compound & symmetry & functional & remark & conduction-band effective mass [m_e] \\
\hline
LaYNb2O8 & C2 & GGA-PBEsol & doubtful & 1.27 \\
ordered Hf$_{0.5}$Zr$_{0.5}$SiO$_{4}$ & I$\bar{4}$m2 & GGA-PBE & doubtful & 2.12 \\
CuH$_{12}$N$_{2}$O$_{6}$Si & P$\bar{1}$ & r2SCAN+D3(BJ) & doubtful & 3.60 \\
lithium zinc nitride (LiZnN) & P$\bar{4}$3m & AM05 & - & 0.18 \\